DFT results

Within HSE06 on r2SCAN geometries, an In atom (bonded to 6 O; 2.57 Å from the defect) at interstitial H (charge -1; as a hydroxyl; nearest metals Ga at 2.5 Å, In at 2.6 Å, In at 2.8 Å, In at 2.9 Å and In at 3.0 Å) in indium gallium oxide (amorphous, 1 In per 1 Ga) (remark: such values missed their lab check, which had only other elements; a learned potential made the glass; metals trap two of the electrons, and in HSE06 such forms are almost never as stable as charge +1; includes a lasting rearrangement of the glass) is found to have a ¹¹⁵In nuclear quadrupole coupling constant (C_Q) of -270 MHz.

The band of the bend of OH bonded to Hf (mixed with the torsion of OH bonded to Si; one mode per cell) at the reacting site after the step O-HfCl3* + H2O → O-HfCl2(OH)* + HCl (earlier: HfCl4 binds at O-H and loses Cl as HCl) on α-cristobalite SiO2(101) surface with 4.9 single silanol groups per nm² (A_cell = 1.6 nm²) was studied in r2SCAN+rVV10 (remark: the product may have lower forms), where its contribution of the assigned motion to the band equals 61 %.

Within B2GP-PLYP-D3(BJ)//ωB97X-D3(BJ), the Cl-loss channel forming MoOCl⁻ in DEA to gaseous MoOCl2 (remark: not checked against measurements; a ground state's spin is unsure) is found to have a thermochemical threshold Eth(0 K) of 2.99 eV.

A C atom (in C11H13Hf; bonded to 3 H and Hf) of reacted HfCp2Me2 (split into C11H13Hf (on O) and CH3 (on Ru)) on (2×2)-O/Ru(0001) (0.25 ML, hcp hollow) (adsorbed at a surface density of 0.99 × 10¹⁴ per cm²) was studied in PBEsol ΔSCF on r2SCAN+rVV10 geometries (remark: not checked against measurements; other products may be lower), where its core-level C 1s binding-energy shift (relative to C bonded to 3 H and Hf in gaseous HfCp2Me2, after adding the adsorbate-free surface's work function) equals -0.59 eV.

the reaction Ni(tmeda)* → Ni(CH3N(CH3)CH2CHN(CH3)CH3)* + H* on Al/Ni-terminated NiAl(110) (tmeda: tetramethylethylenediamine) was studied in rev-vdW-DF2 (remark: this method puts whole depositions too far uphill), where its surface reaction energy ΔE, each adsorbate in its own cell equals 0.34 eV.

Within ωB97M-V/SMD//B3LYP-D4 with 12 explicit outer waters, [Ir(OH)5(H2O)]2− in water (singlet octahedral complex) is found to have a mean sum of IAO partial charges on the outer water molecules of -0.89 e.

a substitutional chlorine impurity (Cl_O) in an amorphous oxide of In and Ga in the atomic ratio 1:2 (at an O site originally bonded to Ga at 1.79 Å, Ga at 1.83 Å) was studied in DFT-r2SCAN (remark: a learned potential made the glass; not checked against measurements; one site in one model), where its Ec − ε(+/-) equals -0.34 eV.

Fe_Al in α-aluminum oxide (overall spin moment 3 μB when the defect charge is +2, 2 μB when it is +1) was studied in DFT-r2SCAN (remark: such values missed their lab check), where its Franck–Condon relaxation energy in charge state +2 after a vertical transition from charge state +1 equals 0.77 eV, its S (q = +2, from the q = +1 geometry) equals 9.1, its effective phonon energy at charge +2, +2/+1 configuration coordinate equals 70 meV, its Franck–Condon relaxation energy in charge state +1 after a vertical transition from charge state +2 equals 0.85 eV, its S (q = +1, from the q = +2 geometry) equals 9.6 and its effective phonon energy at charge +1, +2/+1 configuration coordinate equals 75 meV.

hydrolysis of the Si–Ge bond in the SiGe cluster model SiH(SiH3)2-GeH3 by H2O in aqueous solution (alternative associative route rather than the lowest found, in neat water with 3 additional explicit waters) was studied in LC-ωPBE-D3(BJ)/SMD//B3LYP-D4 (remark: this method missed its lab check; ωB97M-V's barriers for Ge and SiGe are far above those from measured etch rates), where its Gibbs free energy barrier at 25 °C (largest rise from the reactants or any preceding minimum) equals 145.6 kJ mol⁻¹.

N_O in trigonal lithium niobate was studied in DFT-r2SCAN, where its Q_Bader(N), q = +5 equals 0.52 e, its Q_Bader(N), q = +4 equals 0.12 e and its Q_Bader(N), q = -1 equals -1.48 e.

Within B2GP-PLYP-D3(BJ)//ωB97X-D3(BJ), the gas-phase dissociative ionization e⁻ + CF2=CFCH=CH2 → C2F3⁺ + C2H3 + 2 e⁻ (parent molecule: 1,1,2-trifluoro-1,3-butadiene) (remark: this method's mean absolute error is over its lab check's limit; a ground state's spin is unsure) is found to have a thermochemical threshold Eth(0 K) of 15.28 eV.

Within r2SCAN+rVV10, a free-standing (110) slab of tetragonal (P42/nmc) ZrO2 with 6 cation layers (hkl for a 3.6 × 3.6 × 5.2 Å cell, surface substitution of 1 × (2 N for 3 O) per 26 Å² cell per side) (remark: not checked against measurements; it may have no barrier to the lower form; only metastable) is found to have a distance between cation planes 1 and 2, counting from the side with the higher vacuum potential of 2.474 angstrom, a distance between cation planes 2 and 3, counting from the side with the higher vacuum potential of 2.557 angstrom, a distance between cation planes 3 and 4, counting from the side with the higher vacuum potential of 2.540 angstrom, a distance between cation planes 4 and 5, counting from the side with the higher vacuum potential of 2.553 angstrom and a distance between cation planes 5 and 6, counting from the side with the higher vacuum potential of 2.313 angstrom.

the near-interface arsenic dangling bond (backed by two gallium atoms and one aluminum atom) in a stack of Al2O3 on arsenic-terminated GaAs(001) (1.0 Å into the GaAs from interface 2, the lower As-terminated (001) face of GaAs against Al2O3, total charge +1, reaction: As-H + H on an anion → bare As + H2) was studied in HISS + transition-state theory with a kT/h prefactor (remark: one path at one site in one model; the bonds that change differ from those named; an end point may not be fully relaxed; more than one step, with one saddle converged; not checked against measurements), where its log10(k_reverse [s⁻¹]) at 125 °C, incl. ZPE equals -15.2 and its log10(k_reverse [s⁻¹]) at 400 °C, incl. ZPE equals -3.5.

NH2N* → NHN* + H* on Ir(211) was studied in RPBE//rev-vdW-DF2 (remark: not checked against measurements), where its surface reaction energy ΔE, each adsorbate in its own cell equals -0.36 eV.

An ordered substitutional alloy with Pb occupying 1/16 of the Si sites in silicon (space group Fd-3m, no. 227) (cell formula Si15Pb, SG F-43m, charge 0, shear plane (111), shear direction [11-2], other σij = 0) was studied in DFT-r2SCAN (remark: not checked against measurements; earlier instabilities weren't tested), where its ideal shear strength (first maximum of the true stress) equals 7.62 GPa, its engineering shear strain γm corresponding to the stress maximum equals 31.5 % and its relative change in theoretical shear strength compared with the undoped material equals -19.4 %.

Within DFT-HSE06, an O vacancy with added H near the interface of amorphous SiO2 on amorphous InGaZnO4 (1.6 Å into the amorphous SiO2 from interface 1) (remark: one site in one model; a nearby site is lower; a lower state of another sort isn't counted; the passivant doesn't stay bonded at the defect; not checked against measurements) is found to have a binding energy Eb referenced to an isolated H atom, positive for a bound state, with the defect charge unchanged at +1 of 4.30 eV.

an N(Si)2 dangling-bond defect near the interfaces of Si3N4 with the polar faces of Al0.25Ga0.75N (3.3 Å into the amorphous Si3N4 from interface 2, the N face, (000-1), of Al0.25Ga0.75N against Si3N4, total charge 0, reaction: N• + H2 → N-H + H) was studied in DFT-r2SCAN (remark: one path at one site in one model; the released atom ends up bonded, not free; more than one step, with one saddle converged; the reactants have a lower arrangement; only H's modes are counted; not checked against measurements), where its vibrational zero-point term in the forward activation barrier for ¹H equals -0.117 eV, its zero-point vibrational energy (ZPVE) correction to the forward barrier height, deuterium case equals -0.083 eV, its ZPE(transition state) − ZPE(final state) for hydrogen equals -0.231 eV, its ΔE_ZPE,rev (D) equals -0.164 eV, its zero-point energy correction to the reaction energy, with hydrogen equals 0.115 eV and its zero-point energy contribution to ΔE of reaction, with deuterium equals 0.081 eV.

Within ωB97M-V//ωB97X-D3(BJ), Cl⁻ formation from gas-phase PF2Cl⁻ by neutral loss of PF2 (remark: not checked against measurements) is found to have an energy of dissociation at 0 K of 0.73 eV.

BuOH adsorbed on bare β-Mo2N(001) (molecular adsorbate, areal density 0.69 nm⁻²) was studied in r2SCAN+rVV10 (remark: the surface is metastable, as it has a lower form), where its minimum O-Mo distance between adsorbate O and surface Mo equals 2.27 angstrom, its largest C-O bond length change upon adsorption equals 0.023 angstrom and its largest C-H bond length change upon adsorption equals 0.013 angstrom.

Within optB88-vdW//rev-vdW-DF2, Ta(NH)I4* → TaI4* + NH* on the N-terminated ε-TaN(10-11) surface (remark: this method puts whole depositions too far uphill) is found to have a surface reaction energy ΔE, each adsorbate in its own cell of -0.16 eV.

rutile TiO2 ((101) film strained 25% of the way to the lattice of WO2, space group P1, the ideal rutile cell's axes) was studied in r2SCAN+rVV10 (remark: not checked against measurements; its symmetry isn't settled; undoped rutile TiO2 comes out much too soft), where its average a-axis polar displacement of titanium atoms equals 0.000 angstrom, its average b-axis polar displacement of titanium atoms equals 0.000 angstrom, its average Ti polar off-centering along c equals 0.000 angstrom and its P_ionic from formal oxidation states equals 0.1 μC/cm².

the reactant complex of the gas-phase reaction Si(CH3)3(OCH3) + Si(O)(OSiH3)2 → Si(CH3)3(OSi(OCH3)(OSiH3)2) (singlet; second reactant: a molecular model of a silanone, which is an Si=O; surface modeled: silica) was studied in PBE0-D3(BJ)//ωB97X-D3(BJ) (remark: not checked against measurements), where its ΔH_298 with respect to the isolated reactants equals -140.6 kJ mol⁻¹.

the OH⁻ + SeO(OH) fragmentation channel in DEA to gaseous SeO(OH)2 was studied in ωB97M-V//ωB97X-D3(BJ) (remark: not checked against measurements), where its thermochemical threshold Eth(0 K) equals 1.13 eV.

Within LAK on r2SCAN geometries, an O atom (bonded to 1 In and 3 Zn at 1.93 to 2.17 Å) in indium zinc oxide (amorphous, 1 In per 3 Zn) (quenched sample no. 2, free of defects) (remark: such values missed their lab check; a learned potential made the glass; the sign means little, as η is near 1) is found to have a NQCC C_Q for ¹⁷O of -3.01 MHz.